First-principles data

- Li$_{3}$NbO$_{4}$ (space group I4/mmm), +1.5% biaxial strain parallel to (110): r²SCAN (remark: without LO-TO splitting) highest-frequency Γ mode without LO–TO splitting 693 cm-1
- Bi$_{5}$Ga$_{3}$In$_{2}$ (space group I$\bar{4}$m2), +2.4% biaxial strain parallel to (100): HSE calculated band gap 0.00 eV
- SeTe$_{2}$ (space group P1), +1% (001) biaxial strain, out-of-plane dimension fixed: rVV10 calculated direct gap E$_{g}$,dir 0.223 eV
- La3Zn2Ga (space group P4/mmm), +1.5% biaxial strain in the (100) plane: GGA-PBEsol (remark: without LO-TO splitting) highest-frequency Γ mode without LO–TO splitting 122 cm-1
- YSc2GaN4 (space group Pm): DFT-LDA (remark: doubtful: it includes the strain energy of another functional's geometry) enthalpy of formation -1.68 eV per atom
- Nb$_{5}$Ta (space group Cmmm), with the lattice vectors of TaMo$_{5}$: GGA-PBEsol min. optical phonon freq. at Γ (imag. as negative) 145.9 cm-1
- MoRu$_{4}$Ti$_{3}$ (space group P4/mmm): r²SCAN enthalpy of formation -0.57 eV per atom
- CdMg$_{4}$O$_{5}$ (space group I4/m): GGA-PBEsol enthalpy of formation -2.41 eV per atom
- Mg$_{5}$O$_{6}$Ta (space group C2/m): HSE (remark: doubtful: a missing or small moment may come from starting with too little spin, or none) cell volume per atom 9.9 Å³/atom
- CY$_{2}$ electride: MS0 N(E) within ~0.2 eV of E$_{F}$ 0.692 states/eV per atom, average Fermi velocity 1.992 10⁵ m/s
- Bi4SSe5 (space group C2/m): PET-MAD-S 1.6 (machine-learned potential) (remark: without LO-TO splitting) highest-frequency Γ mode without LO–TO splitting 198 cm-1
- CdSSe$_{5}$Zn$_{5}$ (space group Cm), shear strain of +2.4% between the [001] and [010] directions: r²SCAN (remark: without LO-TO splitting) highest-frequency Γ mode without LO–TO splitting 307 cm-1